DFT results

SiH3SiH2 on Si-terminated TaSi2(10-12) with 6.5 I atoms per nm² preadsorbed, in-plane cell area 1.53 nm²
functional: optB88-vdW//rev-vdW-DF2
remark: the same calculation in rev-vdW-DF2 missed its lab check on clean surfaces; the surface itself rearranges; an adsorbed state may be short-lived; the search may have missed a lower arrangement of the layer; the clean surface was searched harder than the layer
E_ads − E_ads(clean surface), positive if weaker: 1.75 eV

NH3(ads) on Rh(211) with an initial acetylacetonate coverage of 1.7 per nm², 1.78 nm² cell, acac: acetylacetonate
functional: RPBE//rev-vdW-DF2
remark: the same calculation in rev-vdW-DF2 missed its lab check on clean surfaces; the clean surface's cell may differ in width
E_ads − E_ads(clean surface), positive if weaker: -0.09 eV

Al(N(CH3)2)3 adsorbed on Al-terminated θ-CuAl2(001) precovered with 3.3 (Cp) per nm², in-plane cell area 1.83 nm²
functional: optB88-vdW//rev-vdW-DF2
remark: the same calculation in rev-vdW-DF2 missed its lab check on clean surfaces; it binds differently on the clean surface
E_ads − E_ads(clean surface), positive if weaker: 1.62 eV

CH2 on (CH3)3CN/Mo(110) at a precoverage of 2.9 (CH3)3CN/nm², in-plane cell area 1.75 nm²
functional: RPBE//rev-vdW-DF2
remark: the same calculation in rev-vdW-DF2 missed its lab check on clean surfaces; the clean surface's cell may differ in width
E_ads − E_ads(clean surface), positive if weaker: 0.33 eV

Ti(N(CH3)2)2Cl2 adsorbed on Al-terminated γ-TiAl(110) precovered with 3.7 CH3CH(CH2)CH3 per nm², in-plane cell area 1.37 nm²
functional: rev-vdW-DF2
remark: this method missed its lab check on clean surfaces; the surface itself rearranges; may include a further rebuilding of the surface; it binds differently on the clean surface
E_ads − E_ads(clean surface), positive if weaker: 1.78 eV

SiH2I adsorbed on Ni/Si-terminated NiSi(111) precovered with 1.9 acac per nm², 1.54 nm² cell, acac: acetylacetonate
functional: RPBE//rev-vdW-DF2
remark: the same calculation in rev-vdW-DF2 missed its lab check on clean surfaces; the clean surface's cell may differ in width
E_ads − E_ads(clean surface), positive if weaker: 0.48 eV

RuCl2(CO)3 adsorbed on Ru(0001) already carrying 12.6 Si adatoms per square nanometre, in-plane cell area 1.59 nm²
functional: optB88-vdW//rev-vdW-DF2
remark: the same calculation in rev-vdW-DF2 missed its lab check on clean surfaces; the surface itself rearranges; an adsorbed state may be short-lived; it may split as it lands; the layer has a lower arrangement that the search missed; the search may have missed a lower arrangement of the layer; the clean surface's cell may differ in width
E_ads − E_ads(clean surface), positive if weaker: 1.62 eV

SiH3CH3 adsorbed on Co/Si-terminated CoSi(100) precovered with 8.5 Cl per nm², 1.17 nm² cell
functional: r²SCAN+rVV10//rev-vdW-DF2
remark: the same calculation in rev-vdW-DF2 missed its lab check on clean surfaces; the surface itself rearranges; it may split as it lands; the slab's lower magnetic state isn't used; it binds differently on the clean surface
E_ads − E_ads(clean surface), positive if weaker: 1.20 eV

NH2NH adsorbed on Ir(211) precovered with hexafluoroacetylacetonate at 1.6 per nm², 1.82 nm² cell, hfac: hexafluoroacetylacetonate
functional: RPBE//rev-vdW-DF2
remark: the same calculation in rev-vdW-DF2 missed its lab check on clean surfaces; the clean surface's cell may differ in width
E_ads − E_ads(clean surface), positive if weaker: -0.41 eV

AlH(CH3) adsorbed on the mixed aluminum/iridium-terminated (110) face of IrAl already covered with 9.8 fluorine atoms per square nanometer, in-plane cell area 1.02 nm²
functional: RPBE//rev-vdW-DF2
remark: the same calculation in rev-vdW-DF2 missed its lab check on clean surfaces; the surface itself rearranges; the layer rearranges into a higher form than its reference, and a lower one may exist; a bond is so stretched that an adsorbate may be little more than its pieces; the layer has a lower arrangement that the search missed; the search may have missed a lower arrangement of the layer; may include a further rebuilding of the surface
E_ads − E_ads(clean surface), positive if weaker: -1.24 eV

Ni(CH2CHCH2)Cp adsorbed on Si-terminated NiSi2(111) precovered with 7.8 Cl per nm², in-plane cell area 1.15 nm²
functional: RPBE//rev-vdW-DF2
remark: the same calculation in rev-vdW-DF2 missed its lab check on clean surfaces; it binds differently on the clean surface
E_ads − E_ads(clean surface), positive if weaker: 0.43 eV

Si3H8 surface species on the silicon termination of C54-TiSi2(111) with CH3 preadsorbed at an areal density of 10.3 nm⁻², in-plane cell area 1.36 nm²
functional: r²SCAN+rVV10//rev-vdW-DF2
remark: the same calculation in rev-vdW-DF2 missed its lab check on clean surfaces; the surface itself rearranges; it may split as it lands; an adsorbed state may be short-lived; the layer has a lower arrangement that the search missed; may include a further rebuilding of the surface; it binds differently on the clean surface
E_ads − E_ads(clean surface), positive if weaker: 0.38 eV

SiH3SiH2 on δ-Ni2Si(100) in the b < a < c setting, Ni-terminated, precovered with Si (13.4 nm⁻²), in-plane cell area 1.05 nm²
functional: RPBE//rev-vdW-DF2
remark: the same calculation in rev-vdW-DF2 missed its lab check on clean surfaces; the surface itself rearranges; a bond is so stretched that an adsorbate may be little more than its pieces; the clean surface was searched harder than the layer
E_ads − E_ads(clean surface), positive if weaker: 1.45 eV

SiH3SiHSiH3 adsorbed on Ru/Si-terminated CsCl-type RuSi(110) precovered with 12.3 O per nm², 0.97 nm² cell
functional: optB88-vdW//rev-vdW-DF2
remark: the same calculation in rev-vdW-DF2 missed its lab check on clean surfaces; the surface itself rearranges; the layer rearranges into a lower form than its reference; a bond is so stretched that an adsorbate may be little more than its pieces; an adsorbed state may be short-lived; the search may have missed a lower arrangement of the layer; may include a further rebuilding of the surface; the clean surface was searched harder than the layer
E_ads − E_ads(clean surface), positive if weaker: 1.89 eV

SiH3SiH2SiH2 adsorbed on Si-terminated tetragonal MoSi2(112) precovered with 3.6 (Cp) per nm², in-plane cell area 1.65 nm²
functional: optB88-vdW//rev-vdW-DF2
remark: the same calculation in rev-vdW-DF2 missed its lab check on clean surfaces; the layer rearranges into a higher form than its reference, and a lower one may exist; the search may have missed a lower arrangement of the layer; the clean surface's cell may differ in width
E_ads − E_ads(clean surface), positive if weaker: 0.89 eV

Al(C2H5)3 adsorbed on Al-terminated Al3Ta(110) precovered with 8.6 CH3O per nm², 1.4 nm² cell
functional: RPBE//rev-vdW-DF2
remark: the same calculation in rev-vdW-DF2 missed its lab check on clean surfaces; an adsorbed state may be short-lived; it may split as it lands; the layer has a lower arrangement that the search missed; it binds differently on the clean surface
E_ads − E_ads(clean surface), positive if weaker: 0.42 eV

Si3H8 on Si-terminated Mo3Si(110) with 8.9 Cl atoms per nm² preadsorbed, in-plane cell area 1.35 nm²
functional: r²SCAN+rVV10//rev-vdW-DF2
remark: the same calculation in rev-vdW-DF2 missed its lab check on clean surfaces; it may split as it lands; it binds differently on the clean surface
E_ads − E_ads(clean surface), positive if weaker: 1.80 eV

Al(C2H5)3 adsorbed at Al/Ni-terminated NiAl(110) with 1.2 nm⁻² of pre-adsorbed iPr-dad, 1.64 nm² cell, iPr-dad: 1,4-diisopropyl-1,4-diazabutadiene
functional: r²SCAN+rVV10//rev-vdW-DF2
remark: the same calculation in rev-vdW-DF2 missed its lab check on clean surfaces; the clean surface's cell may differ in width
E_ads − E_ads(clean surface), positive if weaker: -0.10 eV

SiH3SiHSiH3 adsorbed on Si-terminated MnP-type RhSi(011) (axes b < a < c) precovered with 4.4 CH2CHCH2 per nm², 1.58 nm² cell
functional: r²SCAN+rVV10//rev-vdW-DF2
remark: the same calculation in rev-vdW-DF2 missed its lab check on clean surfaces; the layer rearranges into a higher form than its reference, and a lower one may exist; a pose with a barely broken bond is lower; an adsorbed state may be short-lived; an adsorbate has partly split
E_ads − E_ads(clean surface), positive if weaker: 1.53 eV